First-principles data

crystal  space group  system  theory  remark  CQ(⁵³Cr) [MHz]
BN  F-43m  Cr on B's site, charge 0, spin 3/2, about C2v symmetry, nucleus: Cr with 4 N at 1.81 to 1.82 Å, part of the defect and with the most spin  PBEsol on HSE06 geometries  not checked against measurements  46.2